First-principles data

- clean InAs (110), neutral Ge atom on In's site, 1.57 nm² cell: HSE06-D3(BJ)//r2SCAN+rVV10 (remark: r2SCAN+rVV10 missed its lab check) total-energy difference E_surface layer − E_6th layer -0.58 eV, energy change on moving the atom from the sixth layer to the second layer -0.15 eV, total-energy difference E_3rd layer − E_6th layer -0.08 eV, segregation energy to the 4th atomic layer from the 6th (negative = energetically favored) -0.01 eV
- clean GaSb (110), neutral Te atom on Sb's site, 1.58 nm² cell: r2SCAN+rVV10 (remark: this method missed its lab check; may include the trapping of the dopant's carrier) total-energy difference E_surface layer − E_6th layer -0.83 eV, energy change on moving the atom from the sixth layer to the second layer -0.36 eV, total-energy difference E_3rd layer − E_6th layer -0.23 eV, segregation energy to the 4th atomic layer from the 6th (negative = energetically favored) -0.19 eV